{"formula": "Hf0.5Zr0.5O2:Y (Pca2₁, 12.5% cation-site substitution, 3.12% of O sites vacant for charge balance)", "case": "(001) film at -2% biaxial strain, one quasi-random Hf14Zr14Y4O62 cell", "xc": "r2SCAN+rVV10", "average AIM (Bader) charge of Hf [e]": 2.71}